DFT results

formula	symmetry	case	theory	remark	E_surf [J m-2]
(1 1 0)-oriented LaRhGe surface	I41md	12.2 Å thick film	HSE06	doubtful: it includes the strain energy of another functional's geometry	1.08
(11-20)-oriented In3AlN3P surface	P3m1	3.5 Å thick film	HSE06	doubtful: it includes the strain energy of another functional's geometry	0.50
(0 0 1)-oriented YWN3 surface	Cmcm	12.0 Å thick film	HSE06	-	1.13
(1 1 0)-oriented MgZrPd2 surface	P4/mmm	6.8 Å thick film	PBEsol	-	1.34
(10-10)-oriented Al5Si surface	P-62m	16.9 Å thick film	r2SCAN	-	1.04
(0 0 1)-oriented Co4Ni surface	Immm	12.2 Å thick film	r2SCAN	doubtful: it includes the strain energy of another functional's geometry	2.69
(1 0 0)-oriented Nb2In5 surface	P4/mbm	10.0 Å thick film	PET-OMAD-S (machine-learned potential)	-	1.38
(1 0 0)-oriented Sc2AlN3 surface	P21/m	10.6 Å thick film	r2SCAN	-	3.77
LiYF4	I41/a	(001) surface, 8.0 Å film	r2SCAN+SOC	-	0.83
(11-20)-oriented Cd3ZnS3Te surface	P3m1	8.3 Å thick film	r2SCAN	-	0.22
CoCu	R-3m	(11-20) surface, 6.2 Å film	MEAM (force field)	-	1.75
CsTl2NbTe4	I-42m	(100) surface, 16.4 Å film	r2SCAN	-	0.16